Q: What does DFT-PBEsol give for Fr2HCl (R-3m)?
A: The formation energy is -1.0 eV/atom.

Task: estimate the DFT-r2SCAN result for Sc2Cu4Al5Ga (Cmmm).
Answer: formation energy -0.4 eV/atom

Task: estimate the DFT-HSE06 result for Mg2Zn4Se4TeS (Cm).
Answer: formation energy -1.0 eV/atom

Measurements on Cr3C2 (orthorhombic, Pnma) find a formation enthalpy of -88.8 kJ/mol (298 K).
Q: What does DFT-r2SCAN give for chrome carbide (R-3c)?
A: The formation energy is 0.1 eV/atom.

Q: What does DFT-PBEsol give for La2CrAl3 (P63/mmc)?
A: The formation energy is -0.3 eV/atom.

Task: estimate the SevenNet-0 (machine-learned potential) result for Ca2Ti2SnO8 (C2/m).
Answer: formation energy -2.8 eV/atom

Q: What does SevenNet-l3i5 (machine-learned potential) give for HfTi3Pd2 (P4mm)?
A: The formation energy is -0.5 eV/atom.

Task: estimate the DFT-PBEsol result for K2TlVSe4 (I-42m).
Answer: formation energy -0.8 eV/atom

Task: estimate the DFT-PBEsol result for BaCa4Te5 (C2/m).
Answer: formation energy -1.7 eV/atom

Task: estimate the DFT-r2SCAN result for MgZnSSe (Cm).
Answer: formation energy -1.2 eV/atom

Q: What does DFT-PBEsol give for W2S5O (I4/mmm)?
A: The formation energy is -0.3 eV/atom.

Task: estimate the rVV10 result for TaSnSe4 (C2/m).
Answer: formation energy -0.5 eV/atom

Task: estimate the PET-OMat-S (machine-learned potential) result for Ni6Au2SnPb11 (Pm).
Answer: formation energy 0.0 eV/atom

Task: estimate the DFT-r2SCAN result for AgAsO3 (R-3) (remark: doubtful: it includes the strain energy of another functional's geometry).
Answer: formation energy -1.0 eV/atom

Q: What does r2SCAN+rVV10 give for Bi3Se3O (P6_3/m)?
A: The formation energy is -0.5 eV/atom.

Task: estimate the DFT (LDA) result for Ca5MgS6 (C2/m) (remark: doubtful: it includes the strain energy of another functional's geometry).
Answer: formation energy -2.2 eV/atom

Task: estimate the DFT-r2SCAN result for Sc3RhPt3 (R-3).
Answer: formation energy -1.2 eV/atom

Q: What does PET-MAD-S 1.6 (machine-learned potential) give for Ta5Au (Cmmm)?
A: The formation energy is 0.0 eV/atom.

Task: estimate the SCAN+rVV10 result for Cs2CdGeS2O2 (C2) (remark: doubtful: it includes the strain energy of another functional's geometry).
Answer: formation energy -1.4 eV/atom

Task: estimate the r2SCAN+rVV10+SOC result for MoIr2 (Cmcm) (remark: doubtful: it includes the strain energy of another functional's geometry).
Answer: formation energy -0.3 eV/atom

Task: estimate the DFT-PBEsol result for Y6Bi5Te (C2/m).
Answer: formation energy -1.1 eV/atom

Task: estimate the DFT-r2SCAN result for Ca3Cu3Ga6SnSi2 (C2).
Answer: formation energy -0.4 eV/atom

Task: estimate the r2SCAN+rVV10 result for FeNiTi2O6 (R3) (remark: doubtful: it includes the strain energy of another functional's geometry).
Answer: formation energy -2.6 eV/atom

Task: estimate the DFT-HSE06 result for Ru3PtAl4 (R-3m) (remark: doubtful: it includes the strain energy of another functional's geometry).
Answer: formation energy -1.1 eV/atom

Q: What does N12 give for a sheet of Sc2O2ClBr (Pmm2) (1 layer) (remark: doubtful: it includes the strain energy of another functional's geometry)?
A: The formation energy is -2.8 eV/atom.

Q: What does optB88-vdW give for Nb2Rh9Zn (P4/mmm) (remark: doubtful: it includes the strain energy of another functional's geometry)?
A: The formation energy is -0.4 eV/atom.

Q: What does DFT-HSE06 give for Zr3RuRh2 (P-3m1) (remark: doubtful: it includes the strain energy of another functional's geometry)?
A: The formation energy is -0.9 eV/atom.

Q: What does DFT-r2SCAN give for InGa2AlP4 (P-42m)?
A: The formation energy is -0.5 eV/atom.

Task: estimate the DFT-PBEsol result for BaInAgSSe2 (Cmcm).
Answer: formation energy -0.9 eV/atom

In the lab, TeO2 (P41212) shows a formation enthalpy of -322.6 kJ/mol (298 K).
Task: estimate the DFT-PBEsol result for paratellurite (tellurium dioxide).
Answer: formation energy -1.1 eV/atom

Q: What does SevenNet-0 (machine-learned potential) give for Nb3Rh7 (C2/m)?
A: The formation energy is -0.5 eV/atom.

Task: estimate the rev-vdW-DF2 result for Pd3Se4 (C2/m) (remark: doubtful: it includes the strain energy of another functional's geometry).
Answer: formation energy -0.3 eV/atom